Simulation summary

- MgPt5P (P4/mmm), Pb substituting for Mg, 1 in 4: SOGGA substitution energy 2.1 eV
- Sc8As3SeS4 (R-3m), P substituting for As, 1 in 6: PET-OMat-S (machine-learned potential) substitution energy -0.4 eV
- Be2GeSiP4 (I-4), S substituting for P, 1 in 16: hybrid DFT (HSE06) (remark: doubtful: it includes the strain energy of another functional's geometry) substitution energy 0.7 eV
- Hf5Ge3 (P63/mcm), substitutional Mg on the Hf site (15-fold site), 1 in 20: DFT (r2SCAN) substitution energy 1.1 eV
- BaMgPt2Zn (I-4m2), Ir substituting for Pt, 1 in 10: hybrid DFT (HSE06) substitution energy 1.4 eV
- Rh6Mg2C (Fm-3m), substitutional P on the C site, 1 in 4: DFT-LDA (remark: doubtful: it includes the strain energy of another functional's geometry) substitution energy -1.0 eV
- Al3AgAs2Te2 (P-4m2), substitutional I on the Te site, 1 in 8: DFT-LDA (remark: doubtful: it includes the strain energy of another functional's geometry) substitution energy 0.7 eV
- YInO3 (P63cm), Ta substituting for Y (site 2 of 2), 1 in 6: DFT (r2SCAN) substitution energy 4.0 eV
- La2Te3MoO12 (Pnma), substitutional Sb on the Te site (6-fold site), 1 in 12: DFT (r2SCAN) substitution energy 0.2 eV
- FeSi2 (P4/mmm), V substituting for Si, 1 in 16: hybrid DFT (HSE06) substitution energy 1.2 eV
- Sn5AgAu6 (Pm), substitutional Mg on the Ag site, 1 in 4: hybrid DFT (HSE06) substitution energy -1.2 eV
- Si3Ge2Sn (Cm), substitutional Bi on the Sn site (next to 4 Ge), 1 in 6: DFT (PBEsol) (remark: doubtful) substitution energy 0.9 eV
- 6R-tantalum diselenide, substitutional Bi on the Se site (site 1 of 4), 1 in 16: PET-OMat-S (machine-learned potential) (remark: doubtful: it includes the strain energy of another functional's geometry) substitution energy 1.8 eV
- Hf3Zr2CN4 (I4mm), P substituting for C, 1 in 5: DFT (r2SCAN) substitution energy 1.8 eV
- In7MgSr2 (P-4m2), substitutional Sn on the In site (site 2 of 5), 1 in 28: optB88-vdW (remark: doubtful: it includes the strain energy of another functional's geometry) substitution energy 0.3 eV
- Ba2TiMoO6 (I4/mmm), Cl substituting for O, 1 in 18: optB88-vdW (remark: doubtful: it includes the strain energy of another functional's geometry) substitution energy 3.8 eV
- AlCuV (P4/nmm), substitutional W on the vanadium site, 1 in 8: DFT (PBEsol) substitution energy 0.3 eV
- BaSr4Zn (P4/mmm), Ga substituting for Zn, 1 in 4: DFT (PBEsol) (remark: doubtful) substitution energy -0.5 eV
- ordered Ge1.5Si5.5C (P1), substitutional N on the C site (next to 4 Si), 1 in 4: r²SCAN+SOC (remark: doubtful: it includes the strain energy of another functional's geometry) substitution energy -1.0 eV
- Zr8C5N3 (R-3m), substitutional B on the N site, 1 in 6: hybrid DFT (HSE06) (remark: doubtful: it includes the strain energy of another functional's geometry) substitution energy 2.8 eV
- Mn6CN2 (P-31m), substitutional Cl on the N site, 1 in 6: SOGGA (remark: doubtful: it includes the strain energy of another functional's geometry) substitution energy 5.6 eV
- HfSb2 (I4/mcm), Ti substituting for Hf, 1 in 8: DFT (r2SCAN) substitution energy 0.2 eV
- LaCs3I6 (P42/m), substitutional K on the Cs site (next to 2 Cs and 8 I), 1 in 12: DFT (r2SCAN) substitution energy 0.4 eV
- AlIn2PSb2 (Cm), substitutional Ga on the Al site (next to 2 P and 2 Sb), 1 in 6: r²SCAN+SOC (remark: doubtful: it includes the strain energy of another functional's geometry) substitution energy 0.3 eV